Calculated properties

With DFT (PBEsol), we obtain for CsBaSbBr6 in P312 a shear modulus (Hill average) of 2.74 GPa, a Young's modulus (Hill average) of 7.45 GPa, an elastic constant C11 of 17.88 GPa, an elastic constant C12 of 13.07 GPa and an elastic constant C13 of 6.96 GPa.
With PET-OMAD-S (machine-learned potential), we obtain for TaNiSi4 in R-3m a shear modulus (Hill average) of 62.26 GPa, a Young's modulus (Hill average) of 164.6 GPa, an elastic constant C11 of 209.0 GPa, an elastic constant C12 of 124.1 GPa, an elastic constant C13 of 110.9 GPa and an elastic constant C33 of 284.6 GPa.
Calculations on Fe2NiPd3 in C2/m with PET-OMat-S (machine-learned potential) yield a shear modulus (Hill average) of 94.81 GPa, a Young's modulus (Hill average) of 209.2 GPa, a Poisson's ratio (Hill average) of 0.103, a longitudinal speed of sound in a polycrystal of 4.522 km/s, a transverse speed of sound in a polycrystal of 3.008 km/s and an elastic Debye temperature of 417.2 K.
Calculations on CuGaTeSe in Cc with DFT (r2SCAN) yield a shear modulus (Hill average) of 29.98 GPa, a Young's modulus (Hill average) of 77.33 GPa, a highest zone-centre vibration of the computed cell of 234.2 cm⁻¹, an energy of mixing from CuGaSe2 and CuGaTe2 in the I-42d structure of 14.16 meV/atom, a Poisson's ratio (Hill average) of 0.290 and a longitudinal speed of sound in a polycrystal of 4.191 km/s.